Simulation summary

a free-standing (001) film of 8 cation layers cut from α-PbO2-type (Pbcn) GeO2, indexed on a 4.3 × 5.3 × 4.8 Å cell, bare / r2SCAN+rVV10 (remark: not checked against measurements) / average bond length d_avg of surface O coordinated to 3 metal atoms 1.90 Å / Bader partial charge averaged over surface oxygen atoms bridging 3 cations -1.27 e
slab model of the orthorhombic Pca21 Hf0.5Zr0.5O2 (101) surface (free-standing, 8 cation layers), polar axis c, Hf and Zr in alternate planes, with 1 × (3 O replaced by 2 N) on each face per 37 Å² cell, faces named by its polarization as cut / r2SCAN+rVV10 (remark: not checked against measurements; the film left that phase as it relaxed, and what it became depends on the search) / average bond length of 3-fold coordinated O at the negative polar surface 2.14 Å / average partial charge (Bader) of O with cation coordination number 3 at the negative polar surface -1.33 e